First-principles data

hydrogenated amorphous silicon carbonitride (SiCN:H) with 39% H (modelled as Si36N22C28H54), reaction Si-H + NH3 → Si-NH2 + H2 of one molecule with one Si-H bond, at one 1.47 Å bond picked as typical, with the attacked Si bonded to 1 H and 3 N, and the leaving H to 1 Si / PBE0-D3(BJ) on r2SCAN+rVV10 geometries (remark: not checked against measurements; the glass is a bond-switching model) / energy of the molecule beside the bond before it reacts (relative to the free gas and the empty glass): -0.44 eV